Re2Al in I4/mmm, interstitial Al by PBEsol + defect scattering theory (remark: not checked against measurements; a host atom left its site as it relaxed; spin-orbit coupling would change it) → residual resistivity in the dilute limit (averaged over directions) 20.2 μΩ cm per at.%
dissociation of adsorbed SiHF into adsorbed SiH and an adsorbed F atom on Si-terminated PtSi(011) (axes b < a < c) by harmonic transition-state theory on r2SCAN+rVV10//rev-vdW-DF2 (remark: the same calculation in rev-vdW-DF2 missed its lab check on barriers) → log10 of the forward rate constant in s⁻¹ (200 °C) 6.3, log10 of the forward rate constant in s⁻¹ (300 °C) 7.4, log10 of the forward rate constant in s⁻¹ (400 °C) 8.2, log10 of the backward rate constant in s⁻¹ (300 °C, per site at unit coverages) 3.0
gaseous Ni(CO)2(NH3), name: amminedicarbonylnickel by ωB97M-V//ωB97X-D3(BJ) (remark: not checked against measurements; unsure, as CCSD(T) disagrees; the double hybrid and the other functionals disagree) → vertical ionization energy 6.94 eV, adiabatic ionization energy 6.33 eV
the gas-phase ion-pair formation e⁻ + YH(OEt)2 → Y(OEt)2⁺ + H⁻ + e⁻ by ωB97M-V//ωB97X-D3(BJ) (remark: not checked against measurements) → thermochemical threshold energy at 0 K 7.60 eV
bare Ru(0001), reaction [C4H7O2]* + HfCl4 → Cl* + [C4H7O2]HfCl3* at a full inhibitor layer of butanoic acid (bound by nPrCOOH → C4H7O2* + ½ H2; 6.3 per nm²), less one molecule per cell,, 1.57 nm² cell, gas at 10 Pa by transition-state theory on optB88-vdW//r2SCAN+rVV10 (remark: not checked against measurements; from a constrained structure, not a true saddle; the top may be a constrained point on the way into the layer; with estimated vibrations) → log10 of the rate constant of the reaction from the adsorbed state in s⁻¹ (250 °C) -4.9
the reaction CH3C(CH2)(CH3)N* → CH3C(CH2)CH3* + N* on Mo/N-terminated β-Mo2N(001) by harmonic transition-state theory on r2SCAN+rVV10//rev-vdW-DF2 (remark: the same calculation in rev-vdW-DF2 missed its lab check on barriers) → log10 of the forward rate constant in s⁻¹ (200 °C) 4.8, log10 of the forward rate constant in s⁻¹ (300 °C) 6.5, log10 of the forward rate constant in s⁻¹ (400 °C) 7.6, log10 of the backward rate constant in s⁻¹ (300 °C, per site at unit coverages) 1.0
tetragonal GeSi₃ in P-4m2, I substitutional on Ge, an ordered alloy by G₀W₀@r2SCAN + r2SCAN relaxation energies (remark: a charge may not be stable; not converged with the cell's size; not checked against measurements) → transition level above valence band (+2/+1) 0.34 eV
a-Si₃N₄ with 4.3 NH₂/nm² and 4.3 NH/nm², tetrakis(ethylmethylamido)hafnium adsorbed on a full inhibitor layer of acetic acid (bound by AcOH + NH2* → C2H3O2* + NH3; 4.3 per nm²), less one molecule per cell,, 1.16 nm² cell, gas at 10 Pa by transition-state theory on r2SCAN+rVV10 (remark: not checked against measurements; crowded by its periodic images; one patch of a glass that a learned potential made; the slab has a lower form; with estimated vibrations) → log10 of the equilibrium fractional coverage by the intact molecule, ignoring reactions (250 °C) -7.1
gaseous GeH2(OMe)2, name: dimethoxygermane by B2GP-PLYP-D3(BJ)//ωB97X-D3(BJ) (remark: not checked against measurements; the ion is at best metastable) → adiabatic electron affinity -0.50 eV, anion vertical detachment energy 1.62 eV
orthorhombic Hf₃Cu₄Si₄ in Immm, r2SCAN structure, axes a < b < c by LAK + Boltzmann transport with a constant relaxation time (remark: the same calculation in r2SCAN missed its lab check on Hall coefficients for a constant mean free path) → ordinary weak-field Hall coefficient at 295 K (negative if electron-like) (field along a) 0.189 ×10⁻¹⁰ m³/C, ordinary weak-field Hall coefficient at 295 K (negative if electron-like) (field along b) 3.52 ×10⁻¹⁰ m³/C, ordinary weak-field Hall coefficient at 295 K (negative if electron-like) (field along c) 7.23 ×10⁻¹⁰ m³/C, ordinary weak-field Hall coefficient at 295 K (negative if electron-like) (averaged over directions) 3.65 ×10⁻¹⁰ m³/C
gaseous RhCl(OH), name: chloro(hydroxo)rhodium by ωB97M-V without VV10//ωB97X-D3(BJ) → dipole moment 2.28 D
bare monoclinic ZrO2(-111), surface Zr atom (bonded to 6 O, and to Cl of the adsorbate; 0.9 Å below the adsorbate-free surface's top heavy atom) beside the adsorbed product of the step MoO2Cl2 → MoO2Cl* + Cl*, coverage 0.75 per nm² by HSE06 ΔSCF on r2SCAN+rVV10 geometries (remark: its lab check passed, but had no case like this; its calibration, in a metal, may not carry over; the product may have lower forms; less sure for a transition metal in a compound) → core-level Zr 3d5/2 binding energy (from the vacuum level of the adsorbate-free surface, calibrated to one measured line) 187.20 eV
gaseous Cd(OH)2, name: dihydroxocadmium by CCSD(T)//ωB97X-D3(BJ) (remark: not checked against measurements) → vertical ionization energy 10.82 eV, adiabatic ionization energy 10.46 eV, vertical electron affinity 0.20 eV, adiabatic electron affinity 0.69 eV, anion vertical detachment energy 1.54 eV
mixed OH- and H-terminated Ge(100)-(2×1), one of each on every dimer, OH all on one side of the dimer row, reaction O-H* + SiMe3(NMe2) → O-SiMe3* + HNMe2 (first ligand exchange), 1.28 nm² cell by ωB97M-V//r2SCAN+rVV10 with a CCSD(T) cluster correction (remark: not checked against measurements) → adsorption energy before reaction (negative if bound) -0.81 eV, reaction energy (from the separated reactants to the separated products) -0.96 eV, reaction energy (from the separated reactants to the adsorbed products, before desorption) -1.31 eV, desorption energy of the gaseous product 0.35 eV
a-HfO₂ surface, F surface density 6.7 nm⁻², reaction Hf* + F* + HI(g) → HfI* + HF(g) at a top Hf atom (originally bonded to 5 F and 1 O), 1.19 nm² cell by r2SCAN+rVV10 (remark: not checked against measurements; one patch of a glass that a learned potential made; the surface is metastable, as it has a lower form) → reaction energy of the ligand's uptake 0.29 eV
c-Si, Ge at a substitutional site paired with interstitial Co, charge +1, spin 1, about C2v symmetry, nucleus: Si with 4 Si at 2.36 to 2.39 Å and 1 Co at 2.75 Å, 2.75 Å from the atom with the most spin, mean of 4 alike by PBEsol on HSE06 geometries → net spin on the atom (in its Voronoi cell) 0.012 electrons